Q: What does rev-vdW-DF2 give for CH<sub>3</sub>CH(CH<sub>2</sub>)N adsorbed on the Co/Si-terminated CoSi<sub>2</sub>(110) surface?
A: The C-N bond length within the adsorbate is 1.47 Å.